Computed values

We ran DFT (r2SCAN) on Hf2NbZr3C3N3 (P31m) and found that its density of states within about 0.4 eV of the Fermi level is 0.287 states/eV per atom.
We ran hybrid DFT (HSE06) on the (100) surface of Sr2HfZrO6 (I4/m) (11.5 Å film) and found that its ionization energy is 6.95 eV.